Calculated properties

1. HfZnTeO6 [#163]: r2SCAN meta-GGA magnitude of C_Q(Hf) 2033 MHz, highest Hf NQR frequency 436 MHz, V_zz(Te) 2.54 ×10²¹ V/m², Te quadrupolar asymmetry parameter η_Q 0.00, V_zz(O) 10.9 ×10²¹ V/m², O quadrupolar asymmetry parameter η_Q 0.53